Calculated properties

* O-vacancy defect near the interface of an amorphous ZrO2 film on amorphous Al2O3, site in the amorphous Al2O3 film, 0.1 Å off interface 1, bonds to 2 aluminum and 1 zirconium: TASK (remark: one site in one model; the same calculation in HSE06 missed its lab check) transition level above valence band of amorphous ZrO2 (0/-1) 4.33 eV